Rb2Al3 in I4/mmm | hybrid DFT (HSE06) | formation enthalpy: 0.02 eV per atom
ZrAuCu2Ni2 in Imm2 | DFT (PBEsol) | formation enthalpy: -0.38 eV per atom
TaRhAl2 in P4/mmm | DFT (PBEsol) | formation enthalpy: -0.65 eV per atom
SnSbAs2 in R3m | rVV10 | formation enthalpy: 0.05 eV per atom
La2RuNi3Si4 in P-4m2 | MACE-MPA-0 (machine-learned potential) | formation enthalpy: -0.81 eV per atom
post-perovskite CaRhO3 | DFT (PBEsol) | formation enthalpy: -1.83 eV per atom
Co4NiCu2 in C2/m | hybrid DFT (HSE06) (remark: doubtful) | formation enthalpy: -0.09 eV per atom
W4Mn3Cr5Ge2Si2 in Fmm2 | DFT (r2SCAN) | formation enthalpy: 0.07 eV per atom
Ra2SrPtO6 in Fm-3m | mBEEF (remark: doubtful: it includes the strain energy of another functional's geometry) | formation enthalpy: -2.07 eV per atom
Pb4AsI5 in C2/m | DFT (r2SCAN) | formation enthalpy: -0.73 eV per atom
Al3GaS6 in Cm | r2SCAN+D3(BJ) (remark: doubtful: it includes the strain energy of another functional's geometry) | formation enthalpy: -1.17 eV per atom
InGaTeS in Ima2 | DFT (r2SCAN) | formation enthalpy: -0.48 eV per atom
RhNi3 in Pm-3m | DFT (LDA) (remark: doubtful: it includes the strain energy of another functional's geometry) | formation enthalpy: 0.06 eV per atom
HfZrTiPd2Ni2As4 in Pm | DFT (PBEsol) | formation enthalpy: -0.82 eV per atom
TiMnRhGe in F-43m | DFT (PBEsol) | formation enthalpy: -0.62 eV per atom
Ta2CoRu3 in R-3m | DFT (r2SCAN) (remark: doubtful: it includes the strain energy of another functional's geometry) | formation enthalpy: -0.07 eV per atom